{"compound": "the aqueous oxidation of the Ge-Si bond of GeH(OH)2-SiH3 (a cluster model of SiGe) by H2O2 with HCl", "system": "3 further explicit waters, etchant at 1 mol/L, its parts already together, multistep oxidation", "method": "LC-ωPBE-D3(BJ)/SMD//B3LYP-D4", "remark": "this method missed its lab check; the change with temperature is unreliable; ωB97M-V's barriers for Ge and SiGe are far above those from measured etch rates", "log10 of the Eyring rate per bond in s⁻¹ (80 °C, 1 mol/L of preassociated etchant)": -3.0}
{"compound": "Ge-H cleavage, Ge(SiH3)3-H cluster for SiGe, F⁻ with NH4⁺, aqueous", "system": "3 further explicit waters, etchant at 1 mol/L, its parts already together, direct path with no adduct", "method": "r2SCAN-D4/SMD//B3LYP-D4", "remark": "this method missed its lab check; the change with temperature is unreliable; ωB97M-V's barriers for Ge and SiGe are far above those from measured etch rates", "log10 of the Eyring rate per bond in s⁻¹ (80 °C, 1 mol/L of preassociated etchant)": -8.9}
{"compound": "breaking of the Si-N bond by OH⁻(aq) in SiN_x modeled as the cluster Si(OH)3-NHSiH3", "system": "no further explicit waters, etchant at 1 mol/L, associative path", "method": "PBE0-D3(BJ)/SMD//B3LYP-D4", "remark": "this method missed its lab check; the change with temperature is unreliable; with so few waters the barrier may be far off; ωB97M-V's Si-N barriers are far below those from measured etch rates", "log10 of the Eyring rate per bond in s⁻¹ (80 °C, 1 mol/L of etchant)": 2.1}
{"compound": "the aqueous cleavage of the Ge-H bond of Ge(GeH3)3-H (a cluster model of germanium) by acid hydrolysis with H3O⁺", "system": "3 further explicit waters, etchant at 1 mol/L, direct path with no adduct", "method": "r2SCAN-D4/SMD//B3LYP-D4", "remark": "this method missed its lab check; the change with temperature is unreliable; ωB97M-V's barriers for Ge and SiGe are far above those from measured etch rates", "log10 of the Eyring rate per bond in s⁻¹ (80 °C, 1 mol/L of etchant)": -8.5, "log10 of the Eyring rate per bond in s⁻¹ (160 °C, 1 mol/L of etchant)": -6.2}
{"compound": "silicon nitride wet-etch step in which H2O cleaves the Si-N bond of the model cluster SiF3-N(SiH3)2 in aqueous solution", "system": "no further explicit waters, etchant at 1 mol/L, associative path", "method": "LC-ωPBE-D3(BJ)/SMD//B3LYP-D4", "remark": "this method missed its lab check; the change with temperature is unreliable; ωB97M-V's Si-N barriers are far below those from measured etch rates", "log10 of the Eyring rate per bond in s⁻¹ (80 °C, in pure water)": -4.4, "log10 of the Eyring rate per bond in s⁻¹ (160 °C, in pure water)": -2.1}
{"compound": "F⁻-induced Si–O bond scission in the SiO2 model cluster SiF3-OSiH3 in water", "system": "1 further explicit water, etchant at 1 mol/L, associative path", "method": "r2SCAN-D4/SMD//B3LYP-D4", "remark": "this method missed its lab check; the change with temperature is unreliable; with so few waters the barrier may be far off", "log10 of the Eyring rate per bond in s⁻¹ (80 °C, 1 mol/L of etchant)": 2.6}
{"compound": "the aqueous cleavage of the In-O bond of In(OH)2(H2O)-OSi(OH)3 (a cluster model of a silicate of In) by F⁻", "system": "3 further explicit waters, etchant at 1 mol/L, a path on which the metal first binds the new group", "method": "r2SCAN-D4/SMD//B3LYP-D4", "remark": "this method missed its lab check; the change with temperature is unreliable; the metal has fewer neighbors than in many solids, so may react far more easily than its film; the metal may hold too few waters; ωB97M-V's barriers on metals are below measured ones; forms with a further bridge, which can be much lower, were left out", "log10 of the Eyring rate per bond in s⁻¹ (80 °C, 1 mol/L of etchant)": 9.4}
{"compound": "aqueous cleavage of the Si-O bond of Si(OH)3-OH by water (helped by F⁻)", "system": "3 further explicit waters, etchant at 1 mol/L, associative path", "method": "r2SCAN-D4/SMD//B3LYP-D4", "remark": "this method missed its lab check; the change with temperature is unreliable", "log10 of the Eyring rate per bond in s⁻¹ (80 °C, 1 mol/L of etchant)": 0.9}
{"compound": "aqueous cleavage of the Si-Ge bond of Si(OH)2-Ge on an edge of a ten-atom cage cut from silicon and capped with H, as on a (100) face, with Si elsewhere (a cluster model of SiGe) by HF2⁻", "system": "3 further explicit waters, etchant at 1 mol/L, associative path", "method": "ωB97M-V/C-PCM//B3LYP-D4", "remark": "this method missed its lab check; the change with temperature is unreliable; ωB97M-V's barriers for Ge and SiGe are far above those from measured etch rates", "log10 of the Eyring rate per bond in s⁻¹ (80 °C, 1 mol/L of etchant)": 5.2}